Task: estimate the BEEF-vdW result for Au substituting for Pd (13-fold site) in BaCa4Pd5 (space group P4/mmm) (1 in 20) (remark: doubtful: it includes the strain energy of another functional's geometry).
Answer: energy of substitution -0.4 eV

Q: What does r²SCAN+rVV10 give for a lithium-for-palladium substitution (Li_Pd) (site 2 of 3) in Zr3Pd4 (space group R-3, #148) (1 of 16 replaced)?
A: The DOS near E_F (about ±0.4 eV) is 0.692 states/eV per atom.

Q: What does DFT-LDA give for Cs2SiH6 (space group Fm-3m)?
A: The hole effective mass m_h* harmonically averaged over directions is 1.704 m0.

Q: What does r²SCAN+D3(BJ) give for Sb2SnTe4Se (space group P1)?
A: The formation energy is -0.1 eV atom⁻¹.